Computed values

otherwise clean InAs(110) surface, reaction CH3* + H* → CH4(g) (recombinative desorption) at two bonded surface atoms (In-CH3 and As-H), 1.57 nm² cell; transition-state theory on RPBE//r2SCAN+rVV10 (remark: r2SCAN+rVV10 missed its lab check on barriers); lg(k/s⁻¹) at 400 °C: 2.3; lg(k/s⁻¹) at 550 °C: 4.2; lg(k/s⁻¹) at 700 °C: 5.6
hydroxylated α-quartz SiO<sub>2</sub>(0001) surface with a geminal silanol density of 9.7 OH/nm², etch step (*O)2Si(OH)2 + HF(g) + MeOH(g) → (*O)2SiF(OH) + CH3OH(g) + H2O(g) (HF replacing OH, with MeOH as the proton's relay), 1.44 nm² cell; transition-state theory on ωB97M-V//r2SCAN+rVV10 (remark: r2SCAN+rVV10 missed its lab check on barriers; the products lie above the transition state); log10 of the first-order rate constant in s⁻¹ for reaction of the adsorbed reactant at 25 °C: 1.3; log10 of the first-order rate constant in s⁻¹ for reaction of the adsorbed reactant at 250 °C: 6.0; log10 of the first-order rate constant in s⁻¹ for reaction of the adsorbed reactant at 600 °C: 8.6
bare (110) face of rutile TiO<sub>2</sub>, reaction N2H4 → NHNH2* + H* (dissociative adsorption), 1.15 nm² cell; transition-state theory on RPBE//r2SCAN+rVV10 (remark: r2SCAN+rVV10 missed its lab check on barriers; sensitive to the slab's thickness); log₁₀ of the first-order rate constant for reaction from the adsorbed state, in s⁻¹, at 100 °C: 4.8; log₁₀ of the first-order rate constant for reaction from the adsorbed state, in s⁻¹, at 200 °C: 6.4; log₁₀ of the first-order rate constant for reaction from the adsorbed state, in s⁻¹, at 300 °C: 7.5; log₁₀ of the first-order rate constant for reaction from the adsorbed state, in s⁻¹, at 400 °C: 8.2
β-Si<sub>3</sub>N<sub>4</sub>(0001) terminated with 6.0 NH<sub>2</sub> and 6.0 NH groups per nm², reaction N-SiH(NH2)(NMe2)* + NH3 → N-SiH(NH2)2* + HNMe2 (co-reactant's ligand exchange; following N-H* + SiH(NMe2)3 → N-SiH(NMe2)2* + HNMe2 and then N-SiH(NMe2)2* + NH3 → N-SiH(NH2)(NMe2)* + HNMe2; the grafted Si is bonded to one NH of the surface), 1.50 nm² cell; transition-state theory on rev-vdW-DF2//r2SCAN+rVV10 (remark: r2SCAN+rVV10 missed its lab check on barriers); log10 of the first-order rate constant in s⁻¹ for barrier crossing from the adsorbed state at 300 °C: -0.1; log10 of the first-order rate constant in s⁻¹ for barrier crossing from the adsorbed state at 400 °C: 1.5
otherwise clean Si(001)-2×1, strained by +1.5% in its plane, reaction SiH2Cl* → SiH2* + Cl* (decomposition of an adsorbed fragment; the group's Cl moves to a surface Si atom that is three or more bonds from its site, and its Si atom bonds to a surface Si atom that is two bonds from its site) at the two atoms of one dimer (Si-SiH2Cl and Si-Cl), 2.44 nm² cell; transition-state theory on r2SCAN+rVV10 (remark: this method missed its lab check on barriers; a state with two lone dangling bonds may have a lower, spin-polarized form; the reference surface relaxed to a lower form); lg(k/s⁻¹) at 400 °C: 7.1; lg(k/s⁻¹) at 600 °C: 8.2; lg(k/s⁻¹) at 800 °C: 8.9; lg(k/s⁻¹) at 1000 °C: 9.4
amorphous Si2N2O with 1.7 NH2, 3.4 OH and 3.4 NH per nm², etch step (*NH)2(*O)Si(OH) + HF(g) + H2O(g) → (*NH)(*O)SiF(OH) + *NH2 + H2O(g) (HF breaking the Si-N back bond, with H2O as the proton's relay), at the Si that starts bonded to O at 1.62, O at 1.66, N at 1.70 and N at 1.73 Å, whose 1.73 Å bond breaks, 1.18 nm² cell; transition-state theory on rev-vdW-DF2//r2SCAN+rVV10 (remark: r2SCAN+rVV10 missed its lab check on barriers; a higher saddle may lie on the way; its edge-sharing tetrahedra may be unusually reactive; one patch of a glass that a learned potential made; one site of one small amorphous model; the surface is metastable, as it has a lower form); base-10 logarithm of the first-order rate constant in s⁻¹ for reaction of the adsorbed reactant at 25 °C: -10.3; base-10 logarithm of the first-order rate constant in s⁻¹ for reaction of the adsorbed reactant at 250 °C: -1.3; base-10 logarithm of the first-order rate constant in s⁻¹ for reaction of the adsorbed reactant at 600 °C: 3.3
clean (110) InP, reaction Te(C2H5)2(g) → TeC2H5* + C2H5* (dissociative adsorption; TeC2H5 goes to the In atom and C2H5 to the P atom) at two bonded surface atoms (bare In and bare P), 1.47 nm² cell; transition-state theory on rev-vdW-DF2//r2SCAN+rVV10 (remark: r2SCAN+rVV10 missed its lab check on barriers); log10 of the first-order rate constant in s⁻¹ for barrier crossing from the adsorbed state at 400 °C: 0.8; log10 of the first-order rate constant in s⁻¹ for barrier crossing from the adsorbed state at 550 °C: 3.3; log10 of the first-order rate constant in s⁻¹ for barrier crossing from the adsorbed state at 700 °C: 4.9
In<sub>0.5</sub>Ga<sub>0.5</sub>As (110) surface, no adsorbates, etch step *InCl2 + Cl2(g) → *InCl2-Cl + Cl (on 1 As and 1 In), where Cl is shared with In (Cl2 splitting its Cl-Cl bond; once the site has reacted with 2 Cl2), 1.46 nm² cell; transition-state theory on rev-vdW-DF2//r2SCAN+rVV10 (remark: not checked against measurements; a barrierless path may exist; a lower path may exist; a surface atom is also pulled from its site; the alloy is an ordered stand-in; the saddle may be that of another motion; this method's largest rise lies between other states); log10(k/s⁻¹) from an intermediate at 25 °C: 8.4; log10(k/s⁻¹) from an intermediate at 250 °C: 10.0; log10(k/s⁻¹) from an intermediate at 600 °C: 10.8